Simulation summary

Compound, System, Theory, Remark, Result
CH3CH(CH3)OH adsorbed on Mo(110) precovered with 2.3 (Cp) per nm², 1.75 nm² cell, RPBE//rev-vdW-DF2, the same calculation in rev-vdW-DF2 missed its lab check on clean surfaces, "adsorption energy, with more negative values meaning stronger binding 0.53 eV"
SiF₄ adsorbed on a freestanding MoS₂ monolayer with one S vacancy per 16 top-layer S sites, molecularly adsorbed at 0.72 per nm², rev-vdW-DF2//r2SCAN+rVV10, not checked against measurements, E_ad (negative values indicate attraction to the surface) -0.21 eV
"AlMe2(OiPr) adsorbed on Si(111), with one CH3 on each top Si atom", molecularly adsorbed at 0.87 per nm², ωB97M-V//r2SCAN+rVV10, "not checked against measurements; counts from the monomer, though the vapour can be largely dimers", E_ad (negative values indicate attraction to the surface) -0.60 eV
MoCl₅ on bare beta-Si₃N₄(0001), molecularly adsorbed at 0.67 per nm², r2SCAN+rVV10, "not checked against measurements; partly dissociated, with a bond stretched by over 18%; the gap nearly closes, so it's sensitive to the cell and method; the surface is metastable, as it has a lower form; at best metastable, as a reacted form is lower in r2SCAN+rVV10", E_ad (negative values indicate attraction to the surface) -3.42 eV
SiH2(NEt2)2 adsorbed on bare bixbyite In2O3(111), molecularly adsorbed at 0.56 per nm², rev-vdW-DF2//r2SCAN+rVV10, "not checked against measurements; at best metastable, as a reacted form is lower in r2SCAN+rVV10", E_ad (negative values indicate attraction to the surface) -1.59 eV
Ti(CH3CH(CH3)O)4 adsorbed on Si-terminated C54-TiSi2(111) precovered with 2.8 CH3CH(CH3)O per nm², supercell area of 1.82 nm², optB88-vdW//rev-vdW-DF2, the same calculation in rev-vdW-DF2 missed its lab check on clean surfaces; the surface itself rearranges; the search may have missed a lower arrangement of the layer, "adsorption energy, with more negative values meaning stronger binding -1.40 eV"
HBr adsorbed on α-cristobalite SiO₂(101) with 4.9 Si-H per nm², molecularly adsorbed at 0.61 per nm², RPBE-D3//r2SCAN+rVV10, not checked against measurements, E_ad (negative values indicate attraction to the surface) -0.25 eV
CF₂(ads) on clean Au(111), molecularly adsorbed at 0.86 per nm², rev-vdW-DF2, the same calculation in r2SCAN+rVV10 missed its lab check; the real surface's reconstruction is left out, E_ad (negative values indicate attraction to the surface) -1.22 eV
Al(N(CH3)2)3 adsorbed on Al-terminated RuAl(100) precovered with 1.9 acac per nm², "1.61 nm² cell, acac: acetylacetonate", r2SCAN+rVV10//rev-vdW-DF2, the same calculation in rev-vdW-DF2 missed its lab check on clean surfaces, "adsorption energy, with more negative values meaning stronger binding -3.07 eV; change in adsorbate binding energy from the clean surface (positive = weakened, negative = strengthened) 0.04 eV"
"SiH(NMe2)3 adsorbed on hydroxylated monoclinic HfO2(001), with 7.6 bridging OH per nm²", "coverage 0.95 per nm², intact", HSE06-D3//r2SCAN+rVV10, not checked against measurements, E_ad (negative values indicate attraction to the surface) -1.22 eV
TiF4 adsorbed on Al-terminated Al3Ti(110) precovered with 3.6 CH3CH(CH2)CH3 per nm², 1.4 nm² cell, r2SCAN+rVV10//rev-vdW-DF2, the same calculation in rev-vdW-DF2 missed its lab check on clean surfaces, "adsorption energy, with more negative values meaning stronger binding -1.93 eV; change in adsorbate binding energy from the clean surface (positive = weakened, negative = strengthened) 0.76 eV"
trisilylamine (TSA) on the bare copper (100) surface, molecularly adsorbed at 0.99 per nm², vdW-DF2, "the same calculation in r2SCAN+rVV10 missed its lab check; at best metastable, as a reacted form is lower in r2SCAN+rVV10", E_ad (negative values indicate attraction to the surface) -0.51 eV
"dicobalt hexacarbonyl tert-butylacetylene adsorbed on Ge(100)-(2×1), with one Cl on each dimer atom", molecularly adsorbed at 0.78 per nm², r2SCAN+rVV10, not checked against measurements, E_ad (negative values indicate attraction to the surface) -0.64 eV
adsorbed SiH₂I₂ on the silicon-terminated (111) surface of CoSi₂ already bearing 6.3 CH₂CHCH₂ per square nanometer, supercell area of 1.12 nm², optB88-vdW//rev-vdW-DF2, the same calculation in rev-vdW-DF2 missed its lab check on clean surfaces; the surface itself rearranges; the search may have missed a lower arrangement of the layer, "adsorption energy, with more negative values meaning stronger binding -0.67 eV; change in adsorbate binding energy from the clean surface (positive = weakened, negative = strengthened) -0.04 eV"
"RuCp2 adsorbed on GaAs(110), with one OH on each top Ga and one H on each top As", "coverage 0.74 per nm², intact", HSE06-D3//r2SCAN+rVV10, "not checked against measurements; the surface is metastable, as it has a lower form", E_ad (negative values indicate attraction to the surface) -0.70 eV
AlH₂(acac)(ads) on Co(0001), acac: acetylacetonate, optB88-vdW//rev-vdW-DF2, "the same calculation in rev-vdW-DF2 missed its lab check; some starts fell apart, so it may be short-lived", "adsorption energy, with more negative values meaning stronger binding -1.83 eV; formation energy (reference phases: Al(s), CH₄(g), H₂O(g), H₂(g)) 2.06 eV"